{"compound": "first intermediate in the aqueous cleavage of the Si-N bond of Si(NH2)(OH)2-NHSiH3 (a cluster model of silicon nitride) by OH⁻ with N(CH3)4⁺", "system": "3 further explicit waters, etchant at 1 mol/L, its parts already together, associative path; at this point: adduct", "method": "ωB97M-V/SMD//B3LYP-D4", "WBI(Si–N_leaving)": 0.71, "intrinsic atomic orbital (IAO) charge on the Si center [e]": 1.77, "leaving-nitrogen IAO charge [e]": -1.18}
{"compound": "Ge(100)-(2×1):H, one H per surface dimer atom", "system": "reaction Ge-H* + ZrCl4 → Ge-ZrCl3* + HCl (ligand exchange on a hydrogen-ended surface), in-plane supercell area 1.28 nm²", "method": "rev-vdW-DF2//r²SCAN+rVV10", "remark": "not checked against measurements", "ΔE‡ (from the adsorbed state) [eV]": 1.33, "ΔETS with reactants at infinite separation as reference [eV]": 0.85, "reverse barrier height with respect to the products in their adsorbed state [eV]": 0.20, "overall energy barrier including desorption (largest rise from any state to a later one) [eV]": 1.51}
{"compound": "the reaction SiH2I2* → SiHI2* + H* on Si-terminated NbSi2(10-12)", "method": "harmonic transition-state theory on rev-vdW-DF2", "remark": "this method missed its lab check on barriers; the barrier may be far too high, as the top wasn't joined to the reactant; it probably has a faster way to split; no saddle, as the path falls straight to the products; further bonds break past the saddle", "log10 of the reverse rate coefficient in s⁻¹ per surface site at 300 °C, for unit coverages of the reacting species": 7.7}
{"compound": "AlF3", "system": "recoiling Al atom, α-AlF3 structure, bonded to 6 F, 176-atom cell at 0 K, kicked along [0.3 0.7 -1 0.59], 9° from pointing at a bonded neighbour, on a line that passes 0.3 Å from the F atom 1.8 Å ahead, one trajectory after a recoil of 67.5 eV", "method": "r²SCAN molecular dynamics", "ΔE_pot at 3.59 fs (relative to the pristine crystal) [eV]": 18.23, "ΔE_pot at 5.23 fs (relative to the pristine crystal) [eV]": 28.66, "ΔE_pot at 7.05 fs (relative to the pristine crystal) [eV]": 14.89, "ΔE_pot at 10.76 fs (relative to the pristine crystal) [eV]": 22.55, "ΔE_pot at 15.86 fs (relative to the pristine crystal) [eV]": 24.74, "ΔE_pot at 24.25 fs (relative to the pristine crystal) [eV]": 27.87}
{"compound": "single Mn atom adsorbed at an A-type, square-microfaceted step of Ru(0001)", "method": "transition-state theory on r²SCAN+rVV10 with PBEsol's prefactor", "remark": "this method missed its lab check on barriers; the slab's magnetism may be an artefact", "adatom jump rate per path on the terrace at 25 °C [s⁻¹]": 1.6e+10, "adatom jump rate per path on the terrace at 100 °C [s⁻¹]": 4.4e+10}
{"compound": "clean Al(111)", "system": "band of the antisymmetric C-H stretch of CH3 bonded to Si (4 modes per cell) at the reacting site after the step SiMe3* → SiMe2* + Me* (earlier: SiMe3(NMe2) dissociates at its bond to NMe2), 1.1 nm² per periodic cell", "method": "r²SCAN+rVV10", "remark": "the product may have lower forms", "mean bond length ⟨r⟩ of the stretching bonds [Å]": 1.095, "k∥ (Cartesian, interatomic, along the bond) [eV/Å²]": 29.9}
{"compound": "interstitial H atom near the interface of SiO2 with GaN(1-100)", "system": "amorphous SiO2 layer, 3.5 Å away from interface 2, bonded to 1 oxygen when the charge is +1 and to 1 silicon when it is -1", "method": "r2SCAN", "remark": "one site in one model; one charge is only metastable; its depth differs with its charge; the same calculation in HSE06 missed its lab check", "E(+1/0) − EV, with EV of GaN [eV]": 3.89}
{"compound": "added Sb atom in a-Ta4N", "system": "initially placed in the largest voids and relaxed, averaged over sites", "method": "r2SCAN", "remark": "a learned potential made the glass", "Bader charge of Sb at the transition state of the easiest hop [e]": -1.03, "Bader volume of Sb at the saddle point of the lowest-barrier hop [Å³]": 23.6, "magnetic moment on Sb at the transition state for the lowest-energy-barrier hop [Bohr magnetons]": 0, "first-neighbor distance of Sb at the saddle of the hop with the lowest activation energy [Å]": 2.64}
{"compound": "amorphous In-Zn oxide (In:Zn = 1:1)", "system": "metal with a share of the trapped electrons at an O vacancy holding one H (charge -1; with two electrons trapped on metals)", "method": "LAK ΔSCF on r²SCAN geometries", "remark": "not checked against measurements; a learned potential made the glass; without the cell's charged background, about 0.2 eV higher per unit of positive charge; most sites may ionize in a larger cell; most sites are probably less stable than at charge +1", "Zn 2p ⟨ΔEb⟩ over 7 Zn sites (zero at the mean Zn binding energy of the film without defects) [eV]": 0.02, "Zn 2p binding energy minus its mean value in the defect-free film (minimum over 7 Zn sites) [eV]": -0.40, "Zn 2p binding energy minus its mean over Zn atoms in the defect-free film, highest of 7 sites where the atom in question is Zn [eV]": 0.48}
{"compound": "gaseous Rh(MeCp)(C2H4)", "system": "name: (ethylene)(methylcyclopentadienyl)rhodium", "method": "G0W0@ωB97X-D3(BJ)//ωB97X-D3(BJ)", "remark": "not checked against measurements", "binding energy of occupied level 1, counted from the highest, with levels of like energy grouped [eV]": 6.8, "binding energy of occupied level 2, counted from the highest, with levels of like energy grouped [eV]": 7.7, "binding energy of occupied level 3, counted from the highest, with levels of like energy grouped [eV]": 8.3, "binding energy of occupied level 4, counted from the highest, with levels of like energy grouped [eV]": 8.5, "binding energy of occupied level 5, counted from the highest, with levels of like energy grouped [eV]": 9.2, "binding energy of occupied level 6, counted from the highest, with levels of like energy grouped [eV]": 10.1}
{"compound": "RuSi", "space_group": "Pm-3m", "system": "Re_Ru defect", "method": "RPBE on r²SCAN geometries", "remark": "not checked against measurements", "Re impurity formation energy, referenced to bulk Re and bulk Ru [eV]": 0.70}
{"compound": "amorphous InGaZnO_x (In/Ga/Zn molar ratio 3/1/1)", "system": "O atom (bonded to 2 In, 1 Ga and 1 Zn; 4.00 Å from the defect) at interstitial H (charge -1; as H on metal; nearest metals In at 1.9 Å, In at 2.0 Å, Zn at 2.7 Å, Ga at 2.9 Å and In at 3.4 Å)", "method": "r2SCAN", "remark": "such values missed their lab check; a learned potential made the glass; usually not the lowest form at this charge", "¹⁷O QCC (C_Q) [MHz]": 2.69, "quadrupolar asymmetry parameter ηQ": 0.70}
{"compound": "gaseous Te(SiH3)", "system": "name: (silyl)tellurium", "method": "binary-encounter-Bethe (BEB) theory on G0W0 levels//ωB97X-D3(BJ)", "remark": "not checked against measurements", "ionization rate constant Kiz for Maxwellian electrons at Te = 2 eV [m³/s]": 7.4e-16, "ionization rate constant Kiz for Maxwellian electrons at Te = 3 eV [m³/s]": 4.7e-15, "ionization rate constant Kiz for Maxwellian electrons at Te = 5 eV [m³/s]": 2.4e-14, "ionization rate constant Kiz for Maxwellian electrons at Te = 10 eV [m³/s]": 9.9e-14}
{"compound": "W2N", "space_group": "I41/amd", "system": "free-standing 0.46 nm diameter [100] nanowire, 6 atoms/cell, cell formula W4N2, 300 K, I ∥ wire axis", "method": "RPBE on rescaled r²SCAN geometries", "remark": "not checked against measurements; very sensitive to the Fermi level; run without spin, though it may be magnetic", "Sharvin conductance [G₀]": 1.60, "area-specific ballistic conductance G_bal/A [×10¹⁵ S/m²]": 0.723, "bulk-normalized ballistic conductance per area": 0.819, "conductivity normalised by its bulk value at the same constant τ": 1.04}
{"compound": "OH/NH-terminated β-Si3N4(0001) (6.0 OH/nm², 6.0 NH/nm²)", "system": "etch step (*N)2(*NH)Si(OH) + HF(g) + NH3(g) → (*N)2SiF(OH)···*NH2 + NH3(g) (HF adding across the Si-N back bond (to *NH), with NH3 as the proton's relay), A_cell = 1.50 nm²", "method": "transition-state theory on HSE06-D3(BJ)//r²SCAN+rVV10 with a ωB97M-V cluster correction", "remark": "r2SCAN+rVV10 missed its lab check on barriers; a higher saddle may lie on the way; a lower path may exist; a proton is already shared or passed in the adsorbed state; the products lie above the transition state; the saddle covers only a later part of the step; the surface is metastable, as it has a lower form", "log10(k/s⁻¹) for barrier crossing from the adsorbed state at 25 °C": -13.2, "log10(k/s⁻¹) for barrier crossing from the adsorbed state at 250 °C": -1.9, "log10(k/s⁻¹) for barrier crossing from the adsorbed state at 600 °C": 4.1}
{"compound": "added Ir atom in a-Nb2O5", "system": "averaged over cells with only the lowest-energy site of each counted", "method": "r2SCAN", "remark": "not checked against measurements; a learned potential made the glass; a charge between them is left out, as it didn't stay on the guest", "(+/-) charge transition level above the VBM [eV]": 2.75}